Calculated properties

Formula; Symmetry; Case; Functional; Result
Cu2SiSe2S; Cmc21; -; r2SCANh; "calculated least direct gap 2.08 eV; calculated band gap with spin-orbit coupling 1.84 eV; density 4.90 g/cm³; energy above competing phases 23 meV/atom"
Rb3Cu8Se6; C2/m; -; r2SCAN+rVV10; "density 5.84 g/cm³; energy above competing phases 18 meV/atom; cohesive energy 3.60 eV/atom; states at Fermi level 0.32 per eV per atom"
Sc2NiIn2Sn4; Cmmm; (151) surface, spin polarization neglected; r2SCAN+rVV10; work function 4.2 eV
terbium thiophosphate; I4_1/acd; -; the study of doping limits (r2SCAN, against HSE06's band edges); "n-type doping limit below the conduction-band bottom 0.76 eV; p-type doping limit above the valence-band top 0.17 eV"